According to rev-vdW-DF2, orthorhombic SnSiS2F2 in Pmn21 has a V/N of 20.5 Å³/atom.